Simulation summary

Au1 I5 K2 [C2/m, no. 12] | r²SCAN+rVV10 (remark: doubtful) | directionally averaged hole effective mass (harmonic mean) 0.238 m0
Ca3 Ga3 Ge2 Pd1(10-10) [P-62m, no. 189], 6.0 Å film | r2SCAN meta-GGA | E_vac − EF 3.4 eV
Mg3Pb4S3Se4 [R3m], neutral Pb-on-Mg antisite (site 3 of 3), 42-atom cell | TPSSh | calculated largest spacing between adjacent energy levels near the Fermi level 0.844 eV | calculated energy gap between occupied and unoccupied states 0.844 eV
Ti3NbC2N2 [R3m], (11-20) surface, 7.6 Å film | r²SCAN+rVV10 | E_vac − EF 3.5 eV
alpha-NiMoO4, Pt_Ni (site 2 of 2), 1 in 4 | HSE06 hybrid DFT (remark: doubtful: it includes the strain energy of another functional's geometry) | substitution energy E_sub 4.0 eV
C1 Si6 Sn1 [Cm, no. 8] | TM | calculated energy gap 0.0 eV
Mo1 Ni5 [F-43m, no. 216], Re_Mo, 1 in 4 | optB88-vdW (remark: doubtful: it includes the strain energy of another functional's geometry) | substitution energy E_sub 0.8 eV
Sr2Sc4S5O3 [Amm2] | r2SCAN meta-GGA | mean bond length at the S site for 2-fold coordination 2.517 angstrom
Au2 In1 La1(11-20) [P6_3/mmc, no. 194], 12.0 Å film | r²SCAN+D4+SOC | average DOS within approximately ±0.2 eV of the Fermi level 0.641 states/eV per atom
B1 Se1 [R-3m, no. 166], two-dimensional crystal, 4 layers | HSE12 | absorbed-to-incident intensity ratio I_abs/I0 at 589 nm (free-standing film) 0.000 % | absorbed-to-incident intensity ratio I_abs/I0 at 193 nm (free-standing film) 38.54 %
Ba2 La1 O6 Ta1 [R-3, no. 148], Te_Ta, 1 in 4 | r2SCAN meta-GGA | unit-cell parameter a 6.173 angstrom | c 14.85 angstrom | average distance from the dopant site to its 6 nearest neighbors 2.062 angstrom | atomic volume change ΔΩ/Ω0 0.818 %
Co1 Ni2 Pd1(100) [I-4m2, no. 119], 7.1 Å film | DFT (PBEsol) | magnetic moment per atom 0.9 μ_B/atom
Ba1 Br2 H1 [Pm, no. 6] | r2SCAN meta-GGA | K0 19 GPa
Cr1 Ir2 Rh1 [Amm2, no. 38], V_Cr^0 (site 1 of 2), 32-atom cell | r2SCAN meta-GGA | average outward relaxation of the first-neighbor shell around the defect -0.018 angstrom | displacement d_max of the most displaced host atom 0.033 angstrom
In1 Ni2 Sc2 [P4/mbm, no. 127] | PET-MAD-S 1.6 (machine-learned potential) | cell volume per atom 17 Å^3/atom
FeIr3Zn2 [Cmmm], (010) surface, 12.7 Å film | PBEsol+DMFT | calculated energy gap 0.0 eV
Mg1 O5 Ti1 Zr1 [Cmc2_1, no. 36] | GW (G0W0 from HSE06) | calculated largest spacing between adjacent energy levels near the Fermi level 5.982 eV | calculated energy gap between occupied and unoccupied states 5.982 eV
Ge1 In2 S1 Te2(110) [I4mm, no. 107], 8.9 Å film | HSE06 hybrid DFT | calculated energy gap 0.0 eV
Mg4TeSeCl4 [C2/m] | HSE06+D3(BJ) (remark: doubtful: it includes the strain energy of another functional's geometry) | ΔH_mix relative to Mg2TeCl2 (P-3m1) and Mg2SeCl2 (P-3m1) 14.57 meV per atom
Cs2 Sb1(010) [Pnma, no. 62], 9.5 Å film | r²SCAN+D3(BJ)-ATM (remark: doubtful: the result may have an error that comes from the set-up or the analysis) | E_vac − E_CBM 1.6 eV
RhAg7 [Fm-3m] | PET-OMAD-S (machine-learned potential) | formation energy 0.1 eV atom⁻¹
Ag2 Cd1 S3 Si1 Te1(010) [Cm, no. 8], 3.9 Å film | r2SCAN meta-GGA | calculated energy gap 2.1 eV
CsCl-type PuSe, V_Pu^0, 32-atom cell, Se-rich | r2SCAN meta-GGA | defect formation enthalpy ΔHf -2.3 eV
orthorhombic Sb2S3, Ge_Sb (3-fold site), 1 in 16 | HSE06+D3(BJ) (remark: doubtful) | calculated largest spacing between adjacent energy levels near the Fermi level 0.914 eV [experiment: undoped Sb2S3 (antimonite, Pnma): band gap 1.7 eV]
HfPt4S2Se8 [Cm], sheet, 1 layer | HSE06+D3(BJ) | calculated energy gap 1.4 eV
O4 V1 Y1 [I4_1/amd, no. 141], Sn_V, 1 in 6 | LDA+U | total magnetic moment per cell 0.965 μB | highest spin magnetic moment among all atomic sites 0.136 μB
Al5 Mo1 Nb1 Ti1 [P4/mmm, no. 123], Al_Mo^0, 32-atom cell | rev-vdW-DF2 | average DOS within approximately ±0.4 eV of the Fermi level 0.529 states/eV per atom
Cu1 Ge1 Sc1 [P-62m, no. 189] | r²SCAN+SOC | average DOS within approximately ±0.2 eV of the Fermi level 0.152 states/eV per atom
Mg1 Pb1 S3 Sn1 [P3m1, no. 156] | HSE06 hybrid DFT | calculated largest spacing between adjacent energy levels near the Fermi level 0.398 eV | calculated energy gap between occupied and unoccupied states 0.398 eV
Ba2 Mg4 Sb1 Sn3 [P-4m2, no. 115], Si_Sb, 1 in 4 | rev-vdW-DF2 (remark: doubtful) | average DOS within approximately ±0.4 eV of the Fermi level 0.249 states/eV per atom
Al1 Ni5 Pt6(100) [C2/m, no. 12], 12.9 Å film | HSE06 hybrid DFT (remark: doubtful) | E_vac − EF 4.7 eV
Pt8Al2Si [P-1], Ag substituting for Pt (10-fold site), 1 in 24 | PET-OMat-S (machine-learned potential) | substitution energy E_sub 0.4 eV